ordered Ba₀.₅Sr₀.₅MgSi [P4mm]; HSE06 hybrid DFT; calculated E_g 0.00 eV
tin(II) oxide (SnO) [Pbcm]; DD-RSH-CAM; calculated E_g 2.44 eV [experimental value: SnO (P4/nmm): band gap = 0.7 eV (indirect, approximate)]
ordered Hf₀.₅Ti₀.₅In₀.₅Ga₀.₅ [P4mm]; HSE12s+SOC; calculated E_g 0.00 eV
MgAlGaSe₄ [P2], (2,2) superlattice; HSE06 hybrid DFT; calculated E_g 2.60 eV
MgCdTe2 [P4/mmm], 1 + 1 superlattice; r2SCAN meta-GGA; calculated E_g 0.00 eV
ordered Ta₂.₅Nb₂.₅Mn [Pmmm], (1,1) superlattice; LDA (VWN); calculated E_g 0.00 eV
ZrTiSi2O8 [Pmma], 2 + 2 superlattice; HSE06 hybrid DFT; calculated E_g 4.24 eV
TiMoS2TeSe [P3m1], 1 + 1 superlattice; HSE06 hybrid DFT; calculated E_g 0.00 eV